First-principles data

When AgMgGaSe₃ (Cm) is calculated with r2SCAN and r2SCAN+rVV10, the electronic part of the relative permittivity (εel) is 6.31, the ionic permittivity is 2.62, the refractive index n is 2.51, the Δn is 0.061, the normal-incidence reflectance below the band gap is 0.185 and the electronic polarizability volume is 22.9 Å³ per formula unit.

When nickel metavanadate (C2/m) (at 600 K) is calculated with r2SCAN+U, the median heat-carrier speed in the least thermally conductive direction is 2.1 km s⁻¹ and the median phonon scattering time for heat-carrying modes in the direction of poorest heat conduction is 0.78 ps.